Computed values

DFT (r2SCAN) gives Ni₃AsS in Pmc2₁ an ε_2^inter(3 eV) of 11 and an ε_2^inter(5 eV) of 4.6.
DFT (r2SCAN) gives CaYNi₂Si₄ in Amm2 an ε_2^inter(3 eV) of 12 and an ε_2^inter(5 eV) of 8.5.
DFT (r2SCAN) predicts that NbAgAu2 in P4/mmm has an ε_2^inter(3 eV) of 10 and an ε_2^inter(5 eV) of 8.1.
DFT (r2SCAN) predicts that Cu7Cd4As in Pnnm has an ε_2^inter(3 eV) of 11 and an ε_2^inter(5 eV) of 5.6.
DFT (r2SCAN) gives Ni2ZrGa in P63/mmc an ε_2^inter(3 eV) of 16 and an ε_2^inter(5 eV) of 9.9.
DFT (r2SCAN) predicts that Ta₃Ru in Pm3̄n has an ε_2^inter(0.5 eV) of 65, an ε_2^inter(0.75 eV) of 63, an ε_2^inter(1 eV) of 49, an ε_2^inter(1.25 eV) of 34, an ε_2^inter(1.5 eV) of 38 and an ε_2^inter(2 eV) of 40.
DFT (r2SCAN) predicts that SrAgGe₂ in P2₁/m has an ε_2^inter(3 eV) of 17 and an ε_2^inter(5 eV) of 7.1.
DFT (r2SCAN) gives Sc₂MgAl₅ in Amm2 an ε_2^inter(0.5 eV) of 36, an ε_2^inter(0.75 eV) of 50, an ε_2^inter(1 eV) of 40, an ε_2^inter(1.25 eV) of 30, an ε_2^inter(1.5 eV) of 28 and an ε_2^inter(2 eV) of 28.
DFT (r2SCAN) gives UOs₃ in Pm3̄m an ε_2^inter(0.5 eV) of 56, an ε_2^inter(0.75 eV) of 38, an ε_2^inter(1 eV) of 36, an ε_2^inter(1.25 eV) of 25, an ε_2^inter(1.5 eV) of 30 and an ε_2^inter(2 eV) of 36.
DFT (r2SCAN) predicts that Y₃S₄ in Cmmm has an ε_2^inter(3 eV) of 0.60 and an ε_2^inter(5 eV) of 3.7.
DFT (r2SCAN) gives Pd₃In₂S₂ in R3̄m an ε_2^inter(0.5 eV) of 89, an ε_2^inter(0.75 eV) of 41, an ε_2^inter(1 eV) of 19, an ε_2^inter(1.25 eV) of 14, an ε_2^inter(1.5 eV) of 11 and an ε_2^inter(2 eV) of 10.
r2SCAN+rVV10 gives ScTiTe4 in P2/m an ε_2^inter(0.5 eV) of 21, an ε_2^inter(0.75 eV) of 11, an ε_2^inter(1 eV) of 11, an ε_2^inter(1.25 eV) of 17, an ε_2^inter(1.5 eV) of 15 and an ε_2^inter(2 eV) of 9.6.
DFT (r2SCAN) gives ZrPtZn₅ in P4/mmm an ε_2^inter(0.5 eV) of 39, an ε_2^inter(0.75 eV) of 33, an ε_2^inter(1 eV) of 22, an ε_2^inter(1.25 eV) of 16, an ε_2^inter(1.5 eV) of 16 and an ε_2^inter(2 eV) of 13.
DFT (r2SCAN) predicts that Rh6Zn5As in Immm has an ε_2^inter(3 eV) of 13 and an ε_2^inter(5 eV) of 5.2.
DFT (r2SCAN) predicts that Mg₈Ag₂Ga in Immm has an ε_2^inter(3 eV) of 7.4 and an ε_2^inter(5 eV) of 1.4.
DFT (r2SCAN) predicts that La2Sc2As2O in I4/mmm has an ε_2^inter(3 eV) of 7.1 and an ε_2^inter(5 eV) of 9.7.
DFT (r2SCAN) gives Si₇C in P4̄3m an ε_2^inter(3 eV) of 5.8 and an ε_2^inter(5 eV) of 19.
DFT (r2SCAN) gives Sc₃Mg₃Ag₂ in Pmmm an ε_2^inter(3 eV) of 7.9 and an ε_2^inter(5 eV) of 8.1.
DFT (r2SCAN) predicts that Sr₂MgGa in Fm3̄m has an ε_2^inter(0.5 eV) of 43, an ε_2^inter(0.75 eV) of 32, an ε_2^inter(1 eV) of 20, an ε_2^inter(1.25 eV) of 17, an ε_2^inter(1.5 eV) of 20 and an ε_2^inter(2 eV) of 17.
DFT (r2SCAN) gives Zr3InB in Pm-3m an ε_2^inter(3 eV) of 18 and an ε_2^inter(5 eV) of 6.5.
DFT (r2SCAN) gives Pd₉PtIn₂ in P4/mmm an ε_2^inter(3 eV) of 10 and an ε_2^inter(5 eV) of 6.0.
r2SCAN+rVV10 predicts that Sn₃Te in P4/mmm has an ε_2^inter(3 eV) of 8.3 and an ε_2^inter(5 eV) of 3.5.
DFT (r2SCAN) gives CrMn₂Zn in P4/mmm an ε_2^inter(0.5 eV) of 28, an ε_2^inter(0.75 eV) of 22, an ε_2^inter(1 eV) of 28, an ε_2^inter(1.25 eV) of 23, an ε_2^inter(1.5 eV) of 21 and an ε_2^inter(2 eV) of 14.
DFT (r2SCAN) gives Pd4Pt4Al in I4/mmm an ε_2^inter(3 eV) of 11 and an ε_2^inter(5 eV) of 4.9.
DFT (r2SCAN) predicts that SrNbO3 in R-3c has an ε_2^inter(3 eV) of 0.83 and an ε_2^inter(5 eV) of 1.2.
DFT (r2SCAN) gives RhPd₂In₃ in P4/mmm an ε_2^inter(3 eV) of 9.0 and an ε_2^inter(5 eV) of 8.3.
DFT (r2SCAN) gives Mg3ZnBi in P21/m an ε_2^inter(0.5 eV) of 57, an ε_2^inter(0.75 eV) of 42, an ε_2^inter(1 eV) of 29, an ε_2^inter(1.25 eV) of 28, an ε_2^inter(1.5 eV) of 30 and an ε_2^inter(2 eV) of 29.
r2SCAN+rVV10 predicts that La₃Y₅Se₈ in R3̄m has an ε_2^inter(0.5 eV) of 14, an ε_2^inter(0.75 eV) of 4.4, an ε_2^inter(1 eV) of 2.6, an ε_2^inter(1.25 eV) of 2.2, an ε_2^inter(1.5 eV) of 2.1 and an ε_2^inter(2 eV) of 2.6.
DFT (r2SCAN) predicts that CaScNi₂Si₄ in Amm2 has an ε_2^inter(3 eV) of 13 and an ε_2^inter(5 eV) of 9.1.
DFT (r2SCAN) predicts that Ni2ZnP2 in C2/m has an ε_2^inter(0.5 eV) of 23, an ε_2^inter(0.75 eV) of 17, an ε_2^inter(1 eV) of 17, an ε_2^inter(1.25 eV) of 14, an ε_2^inter(1.5 eV) of 16 and an ε_2^inter(2 eV) of 19.
DFT (r2SCAN) gives Cr2NiRu in P4/mmm an ε_2^inter(3 eV) of 27 and an ε_2^inter(5 eV) of 7.6.
DFT (r2SCAN) gives LaYS₂ in R3m an ε_2^inter(3 eV) of 3.0 and an ε_2^inter(5 eV) of 4.6.